Simulation summary

Calculations on Bi2Sb2S3Te3 (Cm) with PET-OMat-S+D3(BJ) (machine-learned potential) yield a formation energy of -0.3 eV/atom.